Calculated properties

| Crystal | Symmetry | Case | Theory | Remark | Isotropic hyperfine parameter a(⁶⁹Ga) [MHz] | ⁶⁹Ga anisotropic hyperfine parameter b (A∥ = a + 2b) [MHz] |
|---|---|---|---|---|---|---|
| wurtzite GaN | P6₃mc | nitrogen interstitial (Nᵢ), charge +1, spin 1, about Cs symmetry, nucleus: Ga with 4 N at 1.92 to 1.95 Å, 4.56 Å from the atom with the most spin, mean of 2 alike | PBEsol on HSE06 geometries | the isotropic part lacks core polarization | 8.97 | 1.19 |